Calculated properties

Crystal & Symmetry & System & Theory & Remark & Result & experiment \\
\hline
orthorhombic Ba1 C1 O3 & Imm2 & nitrogen substituting for oxygen (4-fold site), 1 out of 18 & LDA & - & total magnetic moment per cell 1 μB; maximum atom-resolved spin moment 0.747 μB & - \\
orthorhombic O4 Ti1 V1 & Pca2$_{1}$ & chromium substituting for vanadium, x_Cr = 25% & PBEsol+U & - & total magnetic moment per cell 5 μB; maximum atom-resolved spin moment 2.944 μB & - \\
tetragonal Cu1 Pd3 Zn2 & P4/mmm & neutral palladium vacancy (next to 4 Cu, 6 Pd and 4 Zn), simulation box of 24 atoms & r2SCAN & - & average outward breathing displacement of the defect's nearest neighbours -0.060 Å; largest displacement magnitude among host-lattice atoms 0.132 Å & - \\
monoclinic Ag1 Cu8 Ni1 Pt2 & P2/m & neutral copper on the platinum site, pure-element reservoirs, 24-atom supercell & PBEsol & - & ΔE$_{f}$ 0.35 eV & - \\
(010) monoclinic ordered Cd$_{0.2}$Hg$_{0.2}$Zn$_{0.6}$Te surface & Cm & thickness t = 8.8 Å & HSE06 & - & mean nearest-neighbour (NN) spacing 2.653 Å; slab thickness between the outermost nuclei 7.295 Å; min. internuclear distance 2.600 Å & - \\
monoclinic Co1 Si1 & P2$_{1}$/c & - & PBEsol & - & formation enthalpy -0.70 eV/atom & Co1 Si1 (FeSi type, P213): formation enthalpy = -24 kcal/mol \\
hexagonal Ag1 Au3 In3 Pd2 & P$\bar{6}$2m & neutral gold vacancy, simulation box of 27 atoms & r2SCAN & - & near-Fermi-level density of states (DOS, window half-width ≈ 0.4 eV) 0.351 states/eV per atom & - \\
monoclinic Sb3 Sn1 Te6 & Cm & two-dimensional structure, 1-layer slab & HSE06+D3(BJ) & - & work function φ 4.92 eV & - \\
tetragonal As1 Ba1 Rh2 Sn1 & I4mm & antimony substituting for arsenic, 1 out of 5 & BEEF-vdW & doubtful: it includes the strain energy of another functional's geometry & ΔE$_{sub}$ 0.50 eV & - \\
triclinic Cl7 Mo2 O2 Tl1 & P$\bar{1}$ & neutral oxygen vacancy (site 1 of 2), pure-element reservoirs, 24-atom supercell & r2SCAN & doubtful: it includes the strain energy of another functional's geometry & ΔE$_{f}$ 3.44 eV & - \\
trigonal Al13 Ba7 & P$\bar{3}$m1 & lanthanum substituting for barium (site 2 of 4), 1 out of 14 & PBEsol & - & unit-cell edge length a 5.933 Å; length of lattice vector c 16.92 Å; average distance from the dopant site to its 16 nearest neighbors 3.470 Å; ΔV/V (per-atom volumes) -1.075 % & - \\
(110) tetragonal Cu5 Sc4 Zr1 surface & P4/mmm & thickness t = 9.0 Å & HSE06 & - & computed VBM–CBM gap 0.00 eV & - \\
hexagonal Co7 Ge4 & P$\bar{6}$m2 & neutral cobalt vacancy (site 2 of 4), in the cobalt-rich limit, using a cell of 33 atoms & PBEsol & - & ΔE$_{f}$ 0.78 eV & - \\
orthorhombic ordered Ag$_{2}$Al$_{0.5}$Ga$_{0.5}$ & Pmc2$_{1}$ & - & r2SCAN & - & near-Fermi-level density of states (DOS, window half-width ≈ 0.4 eV) 0.265 states/eV per atom & - \\
(010) orthorhombic Co1 Ta5 surface & Cmmm & thickness t = 6.6 Å & r2SCAN & - & work function φ 4.73 eV & - \\
YRhBi2 & P4/nmm & (100) surface, 6.8 Å film & r2SCAN+SOC & - & surface formation energy 0.69 J/m2 & - \\
Au2 Pd1 Sn6 & - & (100) surface slab, approximately 10 Å thick, indexed in the unit cell of the ordered structure & PBEsol & - & unit-cell edge length a 4.862 Å; cell parameter along the b axis 9.393 Å; mean nearest-neighbour (NN) spacing 2.746 Å; out-of-plane distance between the outermost atoms 9.472 Å & - \\
TiNb & Pm-3m & (110) surface, 4.6 Å film & HSE06 & - & work function φ 4.44 eV & - \\
MgHfBi & P4/nmm & (100) surface, 6.5 Å film & r2SCAN & - & near-Fermi-level density of states (DOS, window half-width ≈ 0.2 eV) 0.611 states/eV per atom & - \\
monoclinic Ca2 O6 Pb1 Sn1 & P2$_{1}$/c & - & PBEsol & - & formation enthalpy -2.08 eV/atom & - \\
(110) tetragonal Al4 Nb1 Ru5 surface & P4/mmm & thickness t = 4.3 Å & r2SCAN & - & work function φ 4.70 eV & - \\
monoclinic Ca2 O10 Ru3 & C2/m & - & PBEsol+DMFT & - & largest long-lived d-shell local moment in the paramagnetic state 0.834 μB; maximum instantaneous local moment of a d shell 1.821 μB; m*/m$_{band}$ 1.671 & - \\
Y3ScAl4 & P4/mmm & - & AM05 & - & near-Fermi-level density of states (DOS, window half-width ≈ 0.2 eV) 0.391 states/eV per atom & - \\
monoclinic Cd1 Pb3 S5 Sn1 & Cm & - & AK13 & - & computed maximum gap around the Fermi energy 1.395 eV; computed HOMO-LUMO gap 1.395 eV & - \\
trigonal ordered In$_{0.125}$Ga$_{0.125}$Al$_{0.75}$N & P3m1 & - & PET-OMat-S (machine-learned potential) & - & Voigt–Reuss–Hill shear modulus 106.2 GPa; E$_{Hill}$ 265.5 GPa; C$_{11}$ 330.2 GPa; C$_{12}$ 115.8 GPa; C$_{13}$ 90.30 GPa; C$_{33}$ 342.4 GPa & - \\
orthorhombic ordered Sc$_{3.5}$Ga$_{1.5}$N & Cmmm & neutral scandium vacancy (site 1 of 4), pure-element reservoirs, 24-atom supercell & PBEsol & - & ΔE$_{f}$ 2.83 eV & - \\
orthorhombic ordered SrTe$_{2.5}$Se$_{0.5}$ & Cmm2 & - & PBEsol & - & Voigt-Reuss-Hill Poisson ratio ν$_{VRH}$ 0.255; polycrystalline longitudinal sound velocity 3.191 km/s; transverse acoustic velocity v$_{T}$ in polycrystalline form 1.830 km/s; Debye temperature from elastic constants 193.6 K & - \\
tetragonal Ca1 Ge4 Rh4 Y1 & P4/mmm & zirconium substituting for yttrium, 1 out of 4 & r2SCAN & - & unit-cell edge length a 4.109 Å; length of lattice vector c 10.34 Å; average distance from the dopant site to its 16 nearest neighbors 3.202 Å; ΔV/V (per-atom volumes) -0.936 % & - \\
(11$\bar{2}$0) rhombohedral ordered InTe$_{0.4}$Se$_{0.2}$S$_{0.4}$ surface & R$\bar{3}$m & thickness t = 6.2 Å & r2SCAN & - & work function φ 4.72 eV & - \\
(110) orthorhombic Al1 Co1 Ti1 surface & Cmcm & thickness t = 10.9 Å & HSE06 & doubtful: it includes the strain energy of another functional's geometry & surface formation energy 2.57 J/m2 & - \\
2H-TaSe$_{2}$ & P6$_{3}$/mmc & magnesium substituting for tantalum, 1 out of 8 & HSE06+D3(BJ) & doubtful: the cells may differ in a second way, such as a distortion that only some of them made, so their differences needn't come from the stated change & near-Fermi-level density of states (DOS, window half-width ≈ 0.4 eV) 0.420 states/eV per atom & - \\
triclinic B15 Ge1 Mg4 & P1 & two solute atoms far from each other & PBEsol & doubtful: the reference from which the result counts may be unsound & pair association energy (negative favors association) -1.573 eV & - \\